Simulation summary

K2AgInF6 [R-3]
functional: r²SCAN
mean electron mass: 0.53 electron masses